Computed values

| Compound | Symmetry | Case | Functional | Result |
|---|---|---|---|---|
| CaAuLi | Imm2 | at 3 GPa | PBEsol | lowest ω_opt(Γ) (< 0 if imaginary) 55.25 cm⁻¹ |
| CaNiSi | No. 129 | - | PBEsol | lowest ω_opt(Γ) (< 0 if imaginary) 108.9 cm⁻¹ |
| Pb2TeSe6 | No. 12 | - | LDA | lowest ω_opt(Γ) (< 0 if imaginary) -103.9 cm⁻¹ |
| Ca2Y2AgAuSe2Te4 | No. 38 | in the unit cell of Sr2Y2AgAuSe2Te4 | PBEsol | lowest ω_opt(Γ) (< 0 if imaginary) 18.72 cm⁻¹ |
| ZnAl2S4 | No. 166 | - | MACE-MPA-0+D3(BJ) (machine-learned potential) | lowest ω_opt(Γ) (< 0 if imaginary) 53.30 cm⁻¹ |
| Be2CdSe2Te | No. 36 | - | PBEsol | lowest ω_opt(Γ) (< 0 if imaginary) 47.54 cm⁻¹; average high-frequency dielectric constant 7.450; long-wavelength refractive index n_∞ averaged over polarisation directions 2.729 |
| Ga5AlP6 | No. 156 | - | PBEsol | lowest ω_opt(Γ) (< 0 if imaginary) 49.61 cm⁻¹; average high-frequency dielectric constant 10.22; long-wavelength refractive index n_∞ averaged over polarisation directions 3.197; signed birefringence (n_ε − n_ω) -0.011 |
| Ca2ScN3 | No. 71 | - | PBEsol | lowest ω_opt(Γ) (< 0 if imaginary) 182.9 cm⁻¹ |
| Ni2AuGa | P4/mmm | +2.4% biaxial strain in the (001) plane | PET-OMat-S (machine-learned potential) | lowest ω_opt(Γ) (< 0 if imaginary) 76.39 cm⁻¹ |
| GeC2N2S2 | No. 2 | - | r2SCAN+rVV10 | lowest ω_opt(Γ) (< 0 if imaginary) 45.10 cm⁻¹ |
| HfTiTe4 | No. 10 | pressure: 3 GPa | rVV10 | lowest ω_opt(Γ) (< 0 if imaginary) 74.64 cm⁻¹ |
| WMo3S8 | No. 187 | - | PET-OMAD-S+D3(BJ) (machine-learned potential) | lowest ω_opt(Γ) (< 0 if imaginary) 25.26 cm⁻¹ |